Simulation summary

1. Mn5(HPO4)2(PO4)2·4H2O (C2/c): r2SCAN+U (remark: the magnetic order is undecided) largest atomic moment 4.27 μB, magnetisation 0.15 T, lead of parallel spins over the best other order -4 meV per magnetic atom
2. BaTbFe2O5 (Pmma): r2SCAN (remark: 4f moments left out) largest atomic moment 3.59 μB, magnetisation 0.00 T, lead of parallel spins over the best other order -168 meV per magnetic atom
3. La5MgPdCu (Amm2): r2SCAN largest atomic moment 0.07 μB, magnetisation 0.03 T, size of the spin polarisation at Fermi level 4 %, lead of parallel spins over the best other order 2 meV per magnetic atom
4. CuScAlO4 (Cm): r2SCAN largest atomic moment 0.71 μB, magnetisation 0.16 T, size of the spin polarisation at Fermi level 100 %, lead of parallel spins over the best other order 30 meV per magnetic atom
5. Be3Co2Sc (P6/mmm): PBEsol largest atomic moment 0.51 μB, magnetisation 0.00 T, size of the spin polarisation at Fermi level 0.0 %, lead of parallel spins over the best other order -6 meV per magnetic atom
6. Cu2YNaO4 (P4/mmm): r2SCAN largest atomic moment 0.48 μB, magnetisation 0.00 T, lead of parallel spins over the best other order -42 meV per magnetic atom
7. Pd7Yb4Ge6 (Im-3m): r2SCAN (remark: the magnetic order is undecided) largest atomic moment 0.24 μB, magnetisation 0.04 T, size of the spin polarisation at Fermi level 65 %, lead of parallel spins over the best other order 0.0 meV per magnetic atom
8. TiLaOS2 (Pnma): r2SCAN+rVV10 largest atomic moment 0.53 μB, magnetisation 0.00 T, lead of parallel spins over the best other order -34.8 meV per magnetic atom
9. UBe16C9 (P63/mmc): r2SCAN (remark: the magnetic order is undecided) largest atomic moment 1.31 μB, magnetisation 0.10 T, size of the spin polarisation at Fermi level 40 %
10. Fe2ThSiC (Cmcm): r2SCAN largest atomic moment 2.09 μB, magnetisation 0.00 T, size of the spin polarisation at Fermi level 0.0 %, lead of parallel spins over the best other order -104 meV per magnetic atom
11. millerite (nickel(II) sulfide): r2SCAN largest atomic moment 0.57 μB, magnetisation 0.00 T, size of the spin polarisation at Fermi level 0.0 %, lead of parallel spins over the best other order -4.7 meV per magnetic atom; vs experiment: NiS (phase not stated): ordered moment = 1.7 μB (for Ni, antiferromagnetic phase, absolute moment)
12. SnPtTa6 (Pm-3): r2SCAN (remark: the magnetic order is undecided) largest atomic moment 0.08 μB, magnetisation 0.06 T, size of the spin polarisation at Fermi level 18 %, lead of parallel spins over the best other order 1 meV per magnetic atom
13. Al2CoLi (Fm-3m): r2SCAN largest atomic moment 0.45 μB, magnetisation 0.00 T, size of the spin polarisation at Fermi level 0.0 %, lead of parallel spins over the best other order -6 meV per magnetic atom
14. TiScH4 (P4/mmm): r2SCAN largest atomic moment 0.56 μB, magnetisation 0.00 T, size of the spin polarisation at Fermi level 0.0 %, lead of parallel spins over the best other order -58 meV per magnetic atom
15. LiTiAl2 (I4/mmm): r2SCAN largest atomic moment 0.69 μB, magnetisation 0.00 T, size of the spin polarisation at Fermi level 0.0 %, lead of parallel spins over the best other order -13 meV per magnetic atom
16. TcTaSr2O6 (Fm-3m): PBEsol largest atomic moment 1.11 μB, magnetisation 0.19 T, size of the spin polarisation at Fermi level 97 %, lead of parallel spins over the best other order 41 meV per magnetic atom